C₇H₅Br₂O₂Re [P2₁/m, no. 11]; r2SCAN+rVV10; average Re vibrational frequency ωav 168 cm⁻¹; average H vibrational frequency ωav 1657 cm⁻¹; average C vibrational frequency ωav 811 cm⁻¹; average O vibrational frequency ωav 468 cm⁻¹; average Br vibrational frequency ωav 106 cm⁻¹
Bi₂Sb₂S₃ [R3̄m, no. 166]; r2SCAN+rVV10; mean phonon frequency 131 cm⁻¹; Debye temperature from the first moment of the phonon density of states 251 K; maximum phonon gap 0 cm⁻¹; E_ZPE 24.4 meV/atom; constant-volume specific heat capacity at 298 K 0.221 J/g·K
Ti₂GaN MAX phase; DFT (r2SCAN); average Ti vibrational frequency ωav 283 cm⁻¹; average Ga vibrational frequency ωav 146 cm⁻¹; average N vibrational frequency ωav 553 cm⁻¹
Ag6SnTe4 [Fmm2]; r2SCAN+rVV10; mean phonon frequency 79 cm⁻¹; Debye temperature from the first moment of the phonon density of states 152 K; maximum phonon gap 0 cm⁻¹; E_ZPE 14.7 meV/atom; constant-volume specific heat capacity at 298 K 0.212 J/g·K
FeScIrO₆ [P3̄1c, no. 163]; r2SCAN+U; mean phonon frequency 372 cm⁻¹; Debye temperature from the first moment of the phonon density of states 713 K; maximum phonon gap 38 cm⁻¹; E_ZPE 69.1 meV/atom; constant-volume specific heat capacity at 298 K 0.434 J/g·K
Ga₄TiO₈ [C2/m, no. 12]; DFT (r2SCAN); average Ga vibrational frequency ωav 244 cm⁻¹; average Ti vibrational frequency ωav 298 cm⁻¹; average O vibrational frequency ωav 480 cm⁻¹
Ba₃SrTe₄ [Cmmm, no. 65]; r2SCAN+rVV10; average Ba vibrational frequency ωav 84 cm⁻¹; average Sr vibrational frequency ωav 96 cm⁻¹; average Te vibrational frequency ωav 84 cm⁻¹
GeAsP [C2, no. 5]; r2SCAN+rVV10; average Ge vibrational frequency ωav 194 cm⁻¹; average As vibrational frequency ωav 167 cm⁻¹; average P vibrational frequency ωav 285 cm⁻¹
α-magnesium sulfate; DFT (r2SCAN); average Mg vibrational frequency ωav 298 cm⁻¹; average S vibrational frequency ωav 706 cm⁻¹; average O vibrational frequency ωav 538 cm⁻¹
Zr5TaSi4 [P4/m]; DFT (r2SCAN); average Zr vibrational frequency ωav 180 cm⁻¹; average Ta vibrational frequency ωav 124 cm⁻¹; average Si vibrational frequency ωav 322 cm⁻¹
C₁₀H₁₀Br₄MnN₂ [C2/c, no. 15]; r2SCAN+rVV10; average N vibrational frequency ωav 795 cm⁻¹; average H vibrational frequency ωav 1681 cm⁻¹; average Mn vibrational frequency ωav 134 cm⁻¹; average C vibrational frequency ωav 867 cm⁻¹; average Br vibrational frequency ωav 91 cm⁻¹
Ca5Si2N6 [C2/c]; DFT (r2SCAN); average Ca vibrational frequency ωav 212 cm⁻¹; average Si vibrational frequency ωav 512 cm⁻¹; average N vibrational frequency ωav 497 cm⁻¹
cerium nitride [Fm3̄m, no. 225]; DFT (r2SCAN); average Ce vibrational frequency ωav 136 cm⁻¹; average N vibrational frequency ωav 289 cm⁻¹
Fe₂Sn(PO₄)₃ [R3̄c, no. 167]; r2SCAN+U (remark: Force constants that were fitted to randomly displaced supercells do give a clearly imaginary mode, which these waves may have missed); average Fe vibrational frequency ωav 252 cm⁻¹; average Sn vibrational frequency ωav 122 cm⁻¹; average P vibrational frequency ωav 636 cm⁻¹; average O vibrational frequency ωav 490 cm⁻¹
MgZnO₂ [I4̄2d, no. 122]; DFT (r2SCAN); average Mg vibrational frequency ωav 362 cm⁻¹; average Zn vibrational frequency ωav 185 cm⁻¹; average O vibrational frequency ωav 453 cm⁻¹
CrGeS₃ [P2₁/m, no. 11]; r2SCAN+rVV10; average Cr vibrational frequency ωav 235 cm⁻¹; average Ge vibrational frequency ωav 153 cm⁻¹; average S vibrational frequency ωav 252 cm⁻¹